First-principles data

According to ωB97M-V//ωB97X-D3(BJ), the appearance of O⁺ from gaseous NbO2F under electron impact (co-products: NbOF + 2 e⁻) (remark: not checked against measurements) has a thermochemical threshold energy at 0 K of 20.47 eV.

At the PBE0-D3(BJ)//ωB97X-D3(BJ) level, the gas-phase dissociative ionization e⁻ + BHBr → BH⁺ + Br + 2 e⁻ (remark: not checked against measurements) shows a thermochemical threshold energy at 0 K of 13.53 eV.